Computed values

We ran optPBE-vdW on a neutral Pd vacancy in PdZn3 (I4/mmm) (36-atom cell) and found that its density of states within about 0.4 eV of the Fermi level is 0.243 states/eV per atom. We ran HSE on NaMg₂AlSeS₃ (Cm) and found that its formation energy is -1.39 eV/atom. When Hf_Ta in wolframite-type scandium tantalate (1 in every 4 substituted) is calculated with LDA (remark: doubtful: it includes the strain energy of another functional's geometry), the substitution energy is 1.05 eV. We ran GGA-PBEsol on the (101) surface of ScCr2Ga4 (I4/mmm) (7.8 Å film) (remark: doubtful) and found that its density of states within about 0.2 eV of the Fermi level is 0.683 states/eV per atom, its spin polarisation near the Fermi level is -9.09 % and its largest spin moment on one atom is 1.133 μB. When Cs₂TaBrI₅ (I4mm) is calculated with LDA, the density of states within about 0.4 eV of the Fermi level is 0.752 states/eV per atom. We ran SevenNet-0 (machine-learned potential) on Zn_Cd (q = 0) in CdZn₃O₄ (R3̄m) (32-atom host supercell, chemical potentials taken from the elemental phases) and found that its formation energy is -0.51 eV. We ran r2SCAN+rVV10 on Va_Pb (q = 0) in KPbP (P6₃mc) (24-atom host supercell, chemical potentials taken from the elemental phases) and found that its formation energy is 2.89 eV. When Hf_Y (site 2 of 2) in Y₂ZnO₄ (C2/m) (1 in every 8 substituted) is calculated with HSE (remark: doubtful: two programs disagree under PBEsol), the substitution energy is 1.00 eV. When the (11-20) surface of AgInSe2 (R3m) (4.3 Å film) is calculated with r²SCAN, the electron affinity is 3.89 eV. We ran r²SCAN on Zr₃Ni₄Si₂ (P31m) and found that its density of states within about 0.4 eV of the Fermi level is 0.759 states/eV per atom. When PtTeSe₃S (P1) is calculated with rVV10, the formation energy is -0.13 eV/atom. When the (101̄0) surface plane of Pb₂SnS₂Te (P3̄m1) (11.1-Å-thick slab) is calculated with HSE, the mean distance to the nearest neighbour is 2.775 Å, the distance between the film's outermost nuclei is 9.387 Å and the shortest distance between two atoms is 2.666 Å. We ran r²SCAN on Sc₄AlInSi₄ (P4/m) and found that its volume is 18.0 Å³/atom. We ran PET-OMAD-S (machine-learned potential) on Si_Ge in Zr₃PdAl₃Ge₂ (P31m) (1 in every 6 substituted) and found that its substitution energy is -0.26 eV. We ran r²SCAN on Y_Lu in LuCo₃B₂ (P6/mmm) (1 in every 6 substituted) and found that its lattice constant a is 4.945 Å, its lattice constant c is 2.956 Å, its mean distance from the doped site to its 20 nearest neighbours is 2.891 Å and its change in volume per atom is 0.452 %. We ran GGA-PBEsol on Ni₅As₂ (Ibam) and found that its density of states within about 0.4 eV of the Fermi level is 0.666 states/eV per atom.